Within r2SCAN+rVV10//rev-vdW-DF2, surface decomposition of MoOCl4* to MoCl4* + O* on the Si termination of Mo3Si(110) (remark: the same calculation in rev-vdW-DF2 missed its lab check) is found to have an activation barrier relative to the adsorbed reactant of 0.45 eV and a transition-state energy referenced to the vapor-phase reactant of -3.22 eV.